| compound | space group | method | ΔV/V (AFQMC − DFT) [%] |
|---|---|---|---|
| TlAsTeO6 | P312 | AFQMC on the volume (against r2SCAN) | -1.3 |